Computed values

crystal & symmetry & case & theory & remark & result \\
\hline
Bi2Sb2SeTe5 & Cm, no. 8 & - & r2SCAN meta-GGA & doubtful: the gap is so narrow that the bands may be inverted & directionally averaged hole effective mass (harmonic mean) 0.084 m_0 \\
MgCuZnO3 & P3m1, no. 156 & - & r2SCAN meta-GGA & - & density of states within about 0.2 eV of the Fermi energy 0.406 states/eV per atom; spin polarisation near the Fermi level -91.79 %; largest on-site spin moment 0.630 Bohr magnetons \\
AgCl (silver chloride) & - & thin (110)-oriented layer, thickness of about 10 Å, with substitution of the outermost Ag by Au & vdW-DF-cx & doubtful: so small a gap may close between the k-points & theoretical bandgap energy 0.07 eV \\
Zr2GeSiO8 & I-4 & Hf substituting for Zr (site 1 of 2), 1 in 4 & PBE0@PBE & - & theoretical largest energy gap near the Fermi level 6.848 eV; theoretical gap between the highest occupied and lowest unoccupied levels 6.848 eV \\